Simulation summary

Task: estimate the WC result for CoIr₂Fe (#59).
Answer: net moment 0.55 μB per atom

Task: estimate the HSE06 result for MnTlAgTe₂ (#22) (at 2 GPa).
Answer: net moment 0.00 μB per atom

Task: estimate the HSEsol result for Fe₂YO₆ (#162).
Answer: net moment 0.56 μB per atom

Q: What does HSE06 give for thortveitite-type manganese pyrovanadate (-2.4% biaxial strain in the (001) plane)?
A: The net moment is 0.91 μB per atom.

Task: estimate the PBEsol result for Fe₆HfGe₆ (#191) (-2.4% biaxial strain in the (10-10) plane).
Answer: net moment 0.52 μB per atom

Task: estimate the N12 result for CdPt₂Fe (#123).
Answer: net moment 0.85 μB per atom

Task: estimate the rVV10 result for ZnCoS2 (P-4m2) (on the lattice of ZnCoSe2).
Answer: net moment 0.00 μB per atom

Task: estimate the HSE03 result for InAu₂Fe (#47) (-1.5% uniaxial strain along [100]) (remark: doubtful).
Answer: net moment 0.00 μB per atom

Q: What does PBEsol+SOC give for RhIr₂Cr (#123)?
A: The net moment is 0.30 μB per atom.

Task: estimate the rVV10 result for CoGa2S4 (P-3m1).
Answer: net moment 0.14 μB per atom

Task: estimate the MVS result for L21 Co₂CrGe (-1.5% biaxial strain in the (110) plane).
Answer: net moment 1.01 μB per atom

Q: What does revTPSS give for Sc2MnAgC (P4/mmm)?
A: The net moment is 0.00 μB per atom.

Task: estimate the HSE06 result for MnPbZnMgO₆ (#146).
Answer: net moment 0.30 μB per atom

Q: What does PBEsol give for CrTi₄C₂N₃ (#160)?
A: The net moment is 0.20 μB per atom.

Task: estimate the HSE06 result for HfMnCu₂S₄ (#121) (-1% biaxial strain in the (010) plane).
Answer: net moment 0.00 μB per atom

Q: What does PBEsol+SOC give for Rh₂USi₂ (#139) (+1.2% biaxial strain in the (110) plane)?
A: The net moment is 0.00 μB per atom.